DFT results

At the rVV10 level, Ti2SSe3 (Pmm2) (remark: doubtful: the average over energy may be far from the value at the Fermi level itself, and can even change the other way) shows a density of states within about 0.4 eV of the Fermi energy of 0.547 states/eV per atom. According to hybrid DFT (HSE06), Ta<sub>3</sub>V<sub>7</sub>FeAl (P3m1, trigonal) (in the Ta<sub>3</sub>Mn<sub>7</sub>FeAl lattice) has a density of states within about 0.4 eV of the Fermi energy of 0.656 states/eV per atom. At the DFT (r2SCAN) level, Fe<sub>6</sub>Cu<sub>3</sub>PdMn<sub>2</sub> (P4/mmm, tetragonal) shows a density of states within about 0.4 eV of the Fermi energy of 0.502 states/eV per atom, a spin polarization near E<sub>F</sub> of -42.34 % and a largest local magnetic moment (spin contribution) of 3.276 μ_B. According to DFT-LDA, ZnLa<sub>5</sub>S<sub>8</sub> (I-4, tetragonal) has a density of states within about 0.4 eV of the Fermi energy of 0.236 states/eV per atom. According to DFT-LDA, Nb7Ir (R-3m) has a density of states within about 0.4 eV of the Fermi energy of 0.851 states/eV per atom. At the optB88-vdW level, PbBi3O7 (C2221) (remark: doubtful: the average over energy may be far from the value at the Fermi level itself, and can even change the other way) shows a density of states within about 0.4 eV of the Fermi energy of 0.308 states/eV per atom. According to DFT (PBEsol), GdY<sub>2</sub>Zn<sub>6</sub>Al<sub>6</sub> (Fmmm, orthorhombic) has a density of states within about 0.4 eV of the Fermi energy of 0.351 states/eV per atom, a spin polarization near E<sub>F</sub> of -23.05 %, a polycrystalline shear modulus in the Voigt-Reuss-Hill approximation of 55.12 GPa, a Young's modulus (Voigt–Reuss–Hill average) of 136.9 GPa, a largest local magnetic moment (spin contribution) of 7.001 μ_B and an isotropic Poisson ratio (VRH) of 0.242. According to DFT (PBEsol), Ga<sub>7</sub>AlP<sub>4</sub>Bi<sub>4</sub> (R3m, rhombohedral) has a density of states within about 0.4 eV of the Fermi energy of 0.168 states/eV per atom. At the r²SCAN+rVV10 level, BaSrCaFeO<sub>6</sub> (P4<sub>2</sub>/mmc, tetragonal) shows a density of states within about 0.4 eV of the Fermi energy of 0.360 states/eV per atom, a spin polarization near E<sub>F</sub> of -87.28 % and a largest local magnetic moment (spin contribution) of 2.398 μ_B. According to DFT (PBEsol), Sr<sub>4</sub>MgZn<sub>3</sub>Ge<sub>4</sub> (Pmm2, orthorhombic) has a density of states within about 0.4 eV of the Fermi energy of 0.248 states/eV per atom and an energy difference ΔE with respect to the Imm2 ordered configuration of 1.011 meV per atom. According to DFT-LDA, Y3Sc2SiTe5 (C2/m) (-0.8% biaxial strain in the (010) plane) has a density of states within about 0.4 eV of the Fermi energy of 0.305 states/eV per atom. At the DFT (PBEsol) level, hcp yttrium (P6<sub>3</sub>/mmc, hexagonal) shows a density of states within about 0.4 eV of the Fermi energy of 1.666 states/eV per atom. At the DFT (PBEsol) level, CdLa<sub>5</sub>S<sub>8</sub> (I-4, tetragonal) shows a density of states within about 0.4 eV of the Fermi energy of 0.356 states/eV per atom, a polycrystalline shear modulus in the Voigt-Reuss-Hill approximation of 30.63 GPa, a Young's modulus (Voigt–Reuss–Hill average) of 80.62 GPa, a c<sub>11</sub> of 127.0 GPa, a c<sub>12</sub> of 36.10 GPa and a c<sub>13</sub> of 49.03 GPa. According to DFT (PBEsol), TaNb<sub>2</sub>Ni<sub>2</sub>Al<sub>7</sub> (Cm, monoclinic) (ε<sub>biax</sub> = -1% in the (100) plane) has a density of states within about 0.4 eV of the Fermi energy of 0.601 states/eV per atom, a strain energy per atom of 3.030 meV per atom and an average in-plane stress (σ<sub>xx</sub> + σ<sub>yy</sub>)/2 (tensile > 0) of -3.263 GPa. At the r²SCAN+rVV10 level, TaMoS<sub>2</sub>Te<sub>2</sub> (P3m1, trigonal) shows a density of states within about 0.4 eV of the Fermi energy of 0.484 states/eV per atom. At the DFT (PBEsol) level, Nb<sub>4</sub>MoGa (P4/mcc, tetragonal) (in the Hf<sub>4</sub>MoGa lattice) shows a density of states within about 0.4 eV of the Fermi energy of 1.222 states/eV per atom. According to HISS, Ta<sub>2</sub>Ir<sub>5</sub>RuAl<sub>4</sub> (I4/mmm, tetragonal) has a density of states within about 0.4 eV of the Fermi energy of 0.276 states/eV per atom. According to DFT (r2SCAN), TaMoV2GeSi (Pm) has a density of states within about 0.4 eV of the Fermi energy of 0.521 states/eV per atom. According to DFT (PBEsol), Ca<sub>2</sub>Ir<sub>2</sub>Al<sub>7</sub>Cd (P2/m, monoclinic) (in the Ba<sub>2</sub>Ir<sub>2</sub>Al<sub>7</sub>Cd lattice) has a density of states within about 0.4 eV of the Fermi energy of 0.386 states/eV per atom. At the r²SCAN+D3(BJ) level, CdGeTeO<sub>6</sub> (P-31m, trigonal) (ε<sub>biax</sub> = -1.5% in the (0001) plane) (remark: doubtful) shows a density of states within about 0.4 eV of the Fermi energy of 0.518 states/eV per atom. At the DFT (PBEsol) level, Mg<sub>3</sub>Y<sub>3</sub>RhCuZn (P-62c, hexagonal) (shear strain of +3.38% between the [1-100] and [11-20] directions) shows a density of states within about 0.4 eV of the Fermi energy of 0.716 states/eV per atom, a strain energy per atom of 1.810 meV per atom and a τ<sub>shear</sub> of 0.850 GPa. According to DFT (PBEsol), WAs (Cmcm, orthorhombic) (+3% equibiaxial strain in (001), other strain components zero) has a density of states within about 0.4 eV of the Fermi energy of 0.599 states/eV per atom, a strain energy per atom of 38.40 meV per atom and an average in-plane stress (σ<sub>xx</sub> + σ<sub>yy</sub>)/2 (tensile > 0) of 12.17 GPa. At the DFT (r2SCAN) level, Al8SiCN4S2 (Amm2) (-1.5% uniaxial strain along [100]) shows a density of states within about 0.4 eV of the Fermi energy of 0.112 states/eV per atom, a strain energy per atom of 2.074 meV per atom and a uniaxial stress (+ tensile, − compressive) of -3.064 GPa. According to WC, CuCr5Se8 (F-43m) (-2.4% biaxial strain in the (001) plane) has a density of states within about 0.4 eV of the Fermi energy of 0.291 states/eV per atom, a spin polarization near E<sub>F</sub> of 93.62 % and a largest local magnetic moment (spin contribution) of 3.450 μ_B. According to DFT-LDA, Si<sub>5</sub>Se<sub>5</sub>S (Cm, monoclinic) (in the Ge<sub>5</sub>Se<sub>5</sub>S lattice) has a density of states within about 0.4 eV of the Fermi energy of 0.355 states/eV per atom. At the DFT (r2SCAN) level, MoCo<sub>2</sub> (I4<sub>1</sub>/amd, tetragonal) (in the TaCo<sub>2</sub> lattice) shows a density of states within about 0.4 eV of the Fermi energy of 0.990 states/eV per atom, a spin polarization near E<sub>F</sub> of -7.49 % and a largest local magnetic moment (spin contribution) of 1.272 μ_B. At the DFT (PBEsol) level, ZrCo5NiGe6 (Cmm2) (-2% biaxial strain in the (010) plane) shows a density of states within about 0.4 eV of the Fermi energy of 0.697 states/eV per atom, a spin polarization near E<sub>F</sub> of 0.54 %, a largest local magnetic moment (spin contribution) of 0.167 μ_B and an average in-plane stress (σ<sub>xx</sub> + σ<sub>yy</sub>)/2 (tensile > 0) of -8.982 GPa. At the DFT (PBEsol) level, SiCoGe (Pnma, orthorhombic) (uniaxially strained by +1% along [010]) shows a density of states within about 0.4 eV of the Fermi energy of 0.594 states/eV per atom, a strain energy per atom of 0.714 meV per atom and a uniaxial stress (+ tensile, − compressive) of 1.655 GPa. According to rMS-RPBEl, ScHf3C2Te2 (P3m1) has a density of states within about 0.4 eV of the Fermi energy of 0.319 states/eV per atom. At the optB88-vdW level, tantalum disulfide (Fmm2, orthorhombic) (starting space group Fmm2) shows a density of states within about 0.4 eV of the Fermi energy of 0.642 states/eV per atom. At the LDA+SOC level, Ge<sub>8</sub>SiC<sub>7</sub> (P3m1, trigonal) (P = 2 GPa) shows a density of states within about 0.4 eV of the Fermi energy of 0.243 states/eV per atom. According to DFT (r2SCAN), Y8Te3 (R-3m) (at 4 GPa) has a density of states within about 0.4 eV of the Fermi energy of 0.998 states/eV per atom.